DFT results

Task: estimate the r2SCAN with spin–orbit coupling result for C18H12Cl2N2O4 (space group P-1, triclinic).
Answer: r2SCAN E_g w/ SOC 0.99 eV

Task: estimate the r2SCAN with spin–orbit coupling result for HfRaTeO6 (space group P-31c, trigonal).
Answer: spin splitting ΔE_VB 0.00 meV, valence-band spin-splitting coefficient α 0.00 eV Å, magnitude of the conduction-band spin splitting 0.00 meV and spin-splitting strength α in the conduction band 0.00 eV Å